{"formula": "ordered Si₀.₅Sn₀.₅", "sg": "P2/m, #10", "case": "neutral Si on the Sn site (next to 4 Sn), 24-atom simulation cell, Sn-rich chemical potentials", "xc": "vdW-DF2", "remark": "doubtful: it includes the strain energy of another functional's geometry", "ΔEf [eV]": -1.28}
{"formula": "MgCr6P4", "sg": "P-6m2", "case": "neutral Cr-on-P antisite (9-fold site), 33-atom cell, from the pure elements", "xc": "MACE-MPA-0 (machine-learned potential)", "ΔEf [eV]": 2.28}
{"formula": "KZn₄P₃ (potassium zinc phosphide)", "sg": "R3̄m, #166", "case": "(112̄0) surface, 8.0 Å thick film", "xc": "PBEsol", "IP [eV]": 4.27}
{"formula": "SrTcO3", "sg": "C2/m", "xc": "MACE-MPA-0 (machine-learned potential)", "VRH shear modulus G [GPa]": 34.57, "isotropic Young's modulus in the Voigt–Reuss–Hill (VRH) scheme [GPa]": 89.78, "ν (Hill average)": 0.299, "longitudinal sound velocity vl (polycrystalline) [km s⁻¹]": 4.950, "transverse elastic wave velocity in the polycrystal [km s⁻¹]": 2.652, "Debye temperature from elastic wave velocities [K]": 351.6}
{"formula": "Ba5AgZn4", "sg": "P4/mmm", "case": "(110) surface, 5.7 Å film", "xc": "r2SCAN", "workfunction [eV]": 2.38}
{"formula": "MnAsSe", "sg": "P2₁/c, #14", "xc": "PBEsol", "V/N [Å3/atom]": 15.9}
{"formula": "chalcopyrite cadmium silicon phosphide", "case": "Br substituting for P, 1 out of 16", "xc": "r2SCAN+D3(BJ)-ATM+SOC", "remark": "doubtful: it includes the strain energy of another functional's geometry", "substitution energy E_sub [eV]": 1.60}
{"formula": "Y-Pd-Sn compound YPd₂Sn", "case": "slab model of the (110) surface, around 7 Å in thickness", "xc": "TASK", "electronic density of states near the Fermi level (within about 0.2 eV) [states/eV per atom]": 0.342}
{"formula": "Hf-Mn-Ga compound Hf₂Mn₃Ga", "sg": "R3̄m, #166", "case": "neutral Ga on the Hf site, 24-site supercell", "xc": "HSEsol", "electronic density of states near the Fermi level (within about 0.4 eV) [states/eV per atom]": 0.537}
{"formula": "BaCoSi₂ (barium cobalt silicide)", "sg": "Pmmn, #59", "case": "(100) surface, 9.7 Å thick film", "xc": "rev-vdW-DF2", "remark": "doubtful: it includes the strain energy of another functional's geometry", "surface energy σ [J m⁻²]": 1.23}
{"formula": "coesite (silica)", "case": "vanadium substituting for Si (site 2 of 2), 1 out of 8", "xc": "EV93", "total magnetic moment per cell [Bohr magnetons]": 0.997, "highest spin moment of any atom [Bohr magnetons]": 0.922}
{"formula": "Ru-Co-Cu compound RuCoCu", "sg": "P3̄m1, #164", "case": "(101̄0) surface, 4.5 Å thick film", "xc": "HSE12", "computed energy band gap [eV]": 0.00}
{"formula": "Cd₆SSe₂Te₃", "sg": "Cm, #8", "case": "Sb substituting for Te (site 2 of 3), x_Sb = 16.7%", "xc": "r2SCAN", "remark": "doubtful", "total magnetic moment per cell [Bohr magnetons]": 0.333, "highest spin moment of any atom [Bohr magnetons]": 0.097}
{"formula": "Zr₃N (zirconium nitride)", "sg": "R3̄c, #167", "case": "(112̄0) surface, 14.0 Å thick film", "xc": "HSE06", "computed energy band gap [eV]": 0.00}
{"formula": "Cr", "sg": "Pm-3n", "xc": "LDA", "electronic density of states near the Fermi level (within about 0.4 eV) [states/eV per atom]": 0.804}
{"formula": "indium monotelluride", "sg": "Fm3̄m, #225", "case": "Ta substituting for In, 1 out of 16", "xc": "r2SCAN", "electronic density of states near the Fermi level (within about 0.4 eV) [states/eV per atom]": 0.417}